Calculations on interstitial H near the interface of SiO2 on GaN(1-100) (5.3 Å into the GaN from interface 1, bonded to 1 N at charge +1, bonded to 3 Ga at charge -1) with TASK (remark: one site in one model; its depth differs with its charge; the same calculation in HSE06 missed its lab check) yield a trap energy ET − EV for the +1/-1 transition, with respect to the GaN valence band of 2.34 eV.

With HISS, we obtain for the Mg_Ga defect near the Al2O3-on-GaN(0001) interface (0.6 Å into the GaN from interface 1, the Ga face, (0001), of GaN against Al2O3) (remark: one site in one model; involves a charge at which the stack's own anions bond to each other; the same calculation in HSE06 missed its lab check) a trap energy ET − EV for the +1/0 transition, with respect to the GaN valence band of 0.74 eV.